DFT results

Q: What does LDA on r2SCAN+rVV10 geometries give for a free-standing (011) film of 8 cation layers cut from polar orthorhombic (Pca21) Hf0.5Zr0.5O2 (polar axis c, Hf and Zr in alternate planes, with 1 × (O²⁻ added on the positive face and O²⁻ taken off on the negative face) per 37 Å² cell) (remark: not checked against measurements; includes the effect of the field from its faces' net charge; the bare film is only metastable; it may have no barrier to the lower form; only metastable)?
A: The surface charge-pair formation energy E_f with respect to the clean film (per pair, negative when favoured) is 0.197 eV.

Task: estimate the r2SCAN on r2SCAN+rVV10 geometries result for a free-standing ZrO2 slab (parent phase: polar orthorhombic Pca21, orientation: (011), cation layers: 6) (polarization along c, 1 F⁻ adsorbed on the positive surface and 1 O replaced by F on the negative surface per 38 Å² cell) (remark: not checked against measurements; the bare film is only metastable).
Answer: reaction energy ΔE_r of the bare film with HF, releasing H2O, per pair of charges placed on the faces (negative if exothermic) -4.091 eV